Computed values

RPBE ΔSCF on r2SCAN+rVV10 geometries run on uncovered (111) face of platinum, surface Pt atom (bonded to H and 9 Pt; 0.1 Å above the adsorbate-free surface's top heavy atom; one of 3 alike) beside the adsorbed product of the step OMe* → H2C=O* + H* (earlier: OMe is adsorbed alone), coverage 0.94 per nm² (remark: the program warned about the relaxation's electronic state; the product may have lower forms) finished: Pt 4f7/2 binding energy (referenced to the Fermi level, calibrated to one measured line) = 70.88 eV, ΔBE(Pt 4f7/2) vs. the substrate peak = -0.18 eV
PBEsol ΔSCF on r2SCAN+rVV10 geometries run on a-InGaZnO₄ with OH coverage of 6.9 nm⁻², Pt atom (bonded to 4 C, and to 2 O of the surface) of intact adsorbed Pt(MeCp)Me3, coverage 0.86 per nm² (remark: its lab check passed, but had no case like this; one small patch, and a learned potential made the glass; the surface is metastable, as it has a lower form; partly dissociated, with a bond stretched by over 18%; its calibration, in a metal, may not carry over; a bond of the surface opens; less sure for a transition metal in a compound) finished: Pt 4f7/2 binding energy (referenced to the vacuum level of the adsorbate-free surface, calibrated to one measured line) = 77.88 eV